Formula; System; Functional; Remark; Result
polar o-ZrO₂ co-doped on the cation sublattice with Ca (3.12%) and W (3.12%); zero stress, single Zr₃₀CaWO₆₄ SQS, single domain, axis 1 ∥ long axis, axis 3 ∥ P (fluorite reference); HSE06; not checked against measurements; "piezoelectric coefficient d33 -2.0 pm/V; piezoelectric coefficient d31 -8.1 pm/V; piezoelectric coefficient d32 -2.4 pm/V; piezoelectric coefficient d15 -5.7 pm/V; piezoelectric coefficient d24 7.2 pm/V; film piezoelectric modulus d33,f under substrate clamping, along c -4.42 pm/V"
wurtzite ZnS with Cd on 33.3% of the cation sites; stress-free, one quasi-random Zn32Cd16S48 cell, single domain; r2SCAN+rVV10; not checked against measurements; "piezoelectric coefficient d33 4.5 pm/V; piezoelectric coefficient d31 -2.6 pm/V; piezoelectric coefficient d15 -7.6 pm/V; film piezoelectric modulus d33,f under substrate clamping, along c 2.58 pm/V"
polar orthorhombic (Pca21) ZrO2 with Y on 6.25% of the cation sites and Mo on 3.12% of the cation sites; stress-free, one quasi-random Zr29Y2MoO64 cell, single domain, axis 1 the long one and 3 along the polarization as counted from fluorite; HSE06; not checked against measurements; "piezoelectric coefficient d33 -1.9 pm/V; piezoelectric coefficient d31 -7.6 pm/V; piezoelectric coefficient d32 -3.1 pm/V; piezoelectric coefficient d15 -6.8 pm/V; piezoelectric coefficient d24 6.8 pm/V; film piezoelectric modulus d33,f under substrate clamping, along c -4.33 pm/V"
polar o-HfO₂ co-doped on the cation sublattice with Ca (6.25%) and W (6.25%); zero stress, single Hf₂₈Ca₂W₂O₆₄ SQS, single domain, axis 1 ∥ long axis, axis 3 ∥ P (fluorite reference); HSE06; not checked against measurements; "piezoelectric coefficient d33 -1.7 pm/V; piezoelectric coefficient d31 -6.9 pm/V; piezoelectric coefficient d32 -1.4 pm/V; piezoelectric coefficient d15 -4.7 pm/V; piezoelectric coefficient d24 5.9 pm/V; film piezoelectric modulus d33,f under substrate clamping, along c -3.74 pm/V"
polar orthorhombic (Pca21) Hf₀.₂₅Zr₀.₇₅O₂ with Ga on 12.5% of the cation sites and compensating vacancies on 3.12% of the O sites; zero stress, single Zr₂₁Hf₇Ga₄O₆₂ SQS, single domain, axis 1 ∥ long axis, axis 3 ∥ P (fluorite reference); LDA; "not checked against measurements; the polar phase is strongly distorted; uncertain, as one strain is very soft"; "piezoelectric coefficient d33 -7.4 pm/V; piezoelectric coefficient d31 39.0 pm/V; piezoelectric coefficient d32 -23.0 pm/V; piezoelectric coefficient d15 0.9 pm/V; piezoelectric coefficient d24 56.5 pm/V"
cation-deficient wurtzite ZnO with 2.08% of cation sites vacant to compensate Zr on 2.08% of cation sites; 0 GPa, Zn₄₆ZrO₄₈ quasirandom supercell, single configuration, one polar domain; r2SCAN; the same calculation in r2SCAN+rVV10 missed its lab check; "piezoelectric coefficient d33 13.6 pm/V; piezoelectric coefficient d31 -6.3 pm/V; piezoelectric coefficient d15 -12.1 pm/V; film piezoelectric modulus d33,f under substrate clamping, along c 6.97 pm/V"